Simulation summary

At the r2SCAN with HSE06 band edges level, a zirconium dopant on an yttrium site (ZrY) in xenotime yttrium phosphate [No. 141] shows an acceptor level (0/−) below Ec of 0.66 eV. At the r2SCAN with HSE06 band edges level, Ni on Ca's site in CaSiN2 [Pbca] (site 8c at 0.24 0.51 0.57) (remark: further charges may be stable) shows a transition level (2−/4−) below Ec of 0.09 eV. At the r2SCAN with HSE06 band edges level, a fluorine dopant on an oxygen site (FO) in NbCsB2O6 [No. 31] (site at 0 0.94 0.39, multiplicity 2, Wyckoff letter a) (remark: further charges may be stable; Its formation energy is below zero at every Fermi level, so either the crystal takes up this defect in bulk, or a competing phase that would limit it isn't listed) shows a donor level (+/0) below Ec of 0.99 eV. According to r2SCAN with HSE06 band edges, a tantalum-on-lutetium antisite defect (TaLu) in M'-type lutetium tantalate has a double donor level (2+/+) below Ec of 1.63 eV. According to r2SCAN with HSE06 band edges, Cl on O's site in ZnWO4 [P2/c] (site 4g at 0.24 0.12 0.6) has a donor level (+/0) below Ec of 0.70 eV and an acceptor level (0/−) below Ec of 0.66 eV. According to DFT-HSE06, substitutional selenium (SeP) in black phosphorus has a donor level (+/0) below Ec of 0.38 eV, an acceptor level (0/−) above Ev of 0.48 eV and an acceptor level (0/−) below Ec of 0.06 eV. According to r2SCAN with HSE06 band edges, interstitial H in Ba2InGaO5 [Imma] has a transition level (+/−) below Ec of 0.53 eV. At the r2SCAN with HSE06 band edges level, F on O's site in ε-Ag2V4O11 [C2/m] (site 4i at 0.18 0 0.02) (remark: further charges may be stable) shows a donor level (+/0) below Ec of 0.15 eV. According to DFT-HSE06, an oxygen vacancy defect (VO) in NbLaBa2O6 [No. 12] (Wyckoff site 4i, x = 0.27, y = 0, z = 0.2) (remark: further charges may be stable) has a donor level (+/0) below Ec of 0.27 eV. At the r2SCAN with HSE06 band edges level, a promethium dopant on a calcium site (PmCa) in dolomite (calcium magnesium carbonate) (remark: 4f levels left out) shows a double acceptor level (−/2−) below Ec of 0.50 eV. At the r2SCAN with HSE06 band edges level, a barium-on-silver antisite defect (BaAg) in Ag2BaO2 [No. 141] shows a transition level (+/−) below Ec of 0.31 eV. According to r2SCAN with HSE06 band edges, a niobium dopant on a hafnium site (NbHf) in Hf2ON2 [No. 1] (site at 0.51 0.0 0.49, multiplicity 1, Wyckoff letter a) has a donor level (+/0) below Ec of 0.52 eV, an acceptor level (0/−) above Ev of 2.77 eV and an acceptor level (0/−) below Ec of 0.38 eV.